Calculated properties

ZnO2 (space group No. 205), -4.5% (001) biaxial strain, out-of-plane dimension fixed
functional: HSE06+BSE
binding energy of the first direct exciton: 1.204 eV
optical gap (lowest bright exciton): 3.514 eV
refractive index n at 589 nm with electron-hole interaction: 1.914